First-principles data

Crystal, Space group, Case, Method, DOS within ~0.2 eV of E_F [states/eV per atom]
(1 1 0)-oriented V5RhPt4 surface, P4/mmm, 5.7 Å slab, HSE12s, 0.780